LaZn3Si2 (P6/mmm); PBE; volume: 18.5 Å³/atom
FeSi-type OsSi (P2_13, no. 198); r2SCAN (remark: without LO-TO splitting); top optical phonon: 481 cm-1
Ge3Si5 (Cmm2, no. 35), -0.8% uniaxial strain along [010]; r2SCAN; lowest optical phonon at the zone centre (negative if imaginary): 98.97 cm⁻¹
Ti2Ga (P6_3/mmc, no. 194), at 7.5 GPa; PBE (remark: without LO-TO splitting); top optical phonon: 316 cm-1
ZrTi6PtSi8 (Pm, no. 6), +2.25% uniaxial strain along [001]; PBEsol; volume: 15.0 Å³/atom
PtCo3SiGe3 (Pm); MACE-MPA-0 (machine-learned potential); bulk modulus: 160 GPa
CdZnSe2 (P3m1, no. 156); Stillinger-Weber (force field); volume: 25.1 Å³/atom
CdCePd (P-62m, no. 189); PBEsol; density of states within about 0.2 eV of the Fermi level: 2.729 states/eV per atom; spin polarisation near the Fermi level: 58.07 %; largest spin moment on one atom: 0.510 μB